The (0001) surface plane of trigonal PtAg<sub>2</sub> intermetallic (P-3m1, #164) was studied in r2SCAN, where its γ<sub>surf</sub> equals 1.09 J/m^2.